Calculated properties

With GGA-PBEsol, we obtain for HgMg₃Se₃Te in P3m1, #156 an average volume per atom of 28.3 Å3/atom.
With rev-vdW-DF2, we obtain for MgAu₂F₁₂ in P4̄m2, #115 an average volume per atom of 15.9 Å3/atom.